With PBEsol, we obtain for Co2Ge (space group P63/mmc) (at 6 GPa) a mean atomic volume of 10.8 Å^3/atom.
Calculations on ScGe₂SbTe₅ (space group P3m1, no. 156) (+1% biaxial strain in the (0001) plane) with rev-vdW-DF2 yield a mean atomic volume of 29.5 Å^3/atom.
Calculations on Sn₄GeSi₇ (space group Cm, no. 8) (-1% uniaxial strain along [010]) with PET-OMat-S (machine-learned potential) yield a mean atomic volume of 25.3 Å^3/atom.
Calculations on WSe3 (space group P6/mmm) with SevenNet-l3i5 (machine-learned potential) yield a mean atomic volume of 30.9 Å^3/atom.